| formula | case | theory | remark | average bond length in cation layer 1 from the surface (averaged over both surfaces) [Å] | average bond length in cation layer 2 from the surface (averaged over both surfaces) [Å] | average bond length in cation layer 3 from the surface (averaged over both surfaces) [Å] |
|---|---|---|---|---|---|---|
| free-standing (011) slab of nonpolar orthorhombic (Pbcn) ZrO₂ with 5 cation layers | indices based on a 5.0 × 5.6 × 5.2 Å unit cell, bare surfaces | r2SCAN+rVV10 | not checked against measurements; the Pbcn crystal isn't quite a minimum; it may have no barrier to the lower form; only metastable | 2.010 | 2.080 | 2.091 |